Calculated properties

| Compound | Case | Method | Remark | Broken-bond count in the slab among the atoms that remain, after relaxation | Number of new bonds in the slab between the atoms that remain, after relaxing |
|---|---|---|---|---|---|
| p(2×2) asymmetric-dimer model of clean Si(100) | one impact of a neutral 50 eV Ar atom, incident at 55° from the normal, on a line that passes 1.52 Å from Si 0.7 Å below the top and 1.34 Å from Si 1.4 Å below the top, slab at 0 K | r²SCAN molecular dynamics | not checked against measurements; not converged with the k-mesh; one trajectory, not a mean | 4 | 6 |